Computed values

[r²SCAN ΔSCF] a-InGaZnO₄, O atom (of a hydroxyl; neighbours Ga at 1.90 Å (which has 4 O), In at 2.29 Å (5 O); H at 0.985 Å; 0.98 Å from the defect) at interstitial H (charge +1; as a hydroxyl; nearest metals Ga at 2.4 Å, Zn at 2.5 Å, In at 2.7 Å, Ga at 2.8 Å and In at 3.1 Å) (remark: a learned potential made the glass; without the cell's charged background, about 0.2 eV higher per unit of positive charge): core-electron binding energy shift ΔCEBE of O 1s from the O mean in the defect-free film = 1.16 eV